DFT results

At the DFT-r2SCAN level, NiZrP2 (No. 62) shows a plasma energy ħω_p of 2.93 eV, a Fermi velocity vF (rms) of 3.49 ×10⁵ m/s, a ρ·λ of 20.8 ×10⁻¹⁶ Ω m², a smallest principal plasma frequency of 2.70 eV, a highest plasma frequency ωp in any direction of 3.32 eV and a resistivity–mean free path product along the best axis of 16.4 ×10⁻¹⁶ Ω m².

At the r2SCAN+SOC level, Cr2LiN3 (No. 63) shows an orbital moment per Cr atom (M ∥ a) of -0.022 Bohr magnetons and a Cr orbital moment for magnetization along [0 1 −0.07] of -0.020 Bohr magnetons.